DFT results

formula & space group & case & theory & remark & me* [m₀] \\
\hline
lead titanium hafnium oxide Pb2TiHfO6 & No. 25 & - & PBE & doubtful & 1.03 \\
CdRh2O4 & Fd-3m & on the lattice of ZnRh2O4 & PBEsol & - & 0.49 \\